First-principles data

Task: estimate the MACE-MPA-0 (machine-learned potential) result for BiTaSe4 (space group Cmmm).
Answer: min. optical phonon freq. at Γ (imag. as negative) -59.82 cm-1

Task: estimate the PBE result for intermetallic Li$_2$PbIn (space group P4/mmm, no. 123).
Answer: min. optical phonon freq. at Γ (imag. as negative) -34.53 cm-1